formula  space group  functional  remark  result  expt.
Na<sub>2</sub>O<sub>10</sub>Rb<sub>3</sub>Y<sub>5</sub>  C2/m  r²SCAN  -  calculated bandgap energy 4.37 eV  -
Mn2Rh2B  P4/mmm  r²SCAN  -  density ρ 8.18 g cm⁻³; energy relative to competing phases 147 meV per atom; E<sub>coh</sub> per atom 5.02 eV atom⁻¹; electronic density of states at the Fermi level N(E<sub>F</sub>) 0.21 per eV per atom  -
TlVF3  P63mc  r2SCAN+U  -  formation energy from the elements -2.52 eV atom⁻¹  -
CuO<sub>2</sub>Rb<sub>2</sub>  I4/mmm  r²SCAN  the magnetic order is undecided  total magnetic moment per atom 0.00 μB per atom  -
Hf<sub>4</sub>O<sub>13</sub>Ta<sub>2</sub>  P-1  r²SCAN  -  density ρ 10.62 g cm⁻³; energy relative to competing phases 12 meV per atom; E<sub>coh</sub> per atom 7.65 eV atom⁻¹  -
Ba<sub>3</sub>Po<sub>2</sub>Pt  P-3m1  r2SCAN+rVV10  -  density ρ 6.99 g cm⁻³; energy relative to competing phases 95 meV per atom; E<sub>coh</sub> per atom 4.38 eV atom⁻¹  -
Ga<sub>5</sub>Mn<sub>2</sub>  P4/mbm  r²SCAN  -  formation energy from the elements -0.15 eV atom⁻¹  -
AsMnNa  P4/nmm  r²SCAN  -  density ρ 4.13 g cm⁻³; energy relative to competing phases -173 meV per atom; E<sub>coh</sub> per atom 3.07 eV atom⁻¹  density 4.09 g/cm³ (Cu2Sb type, measured density)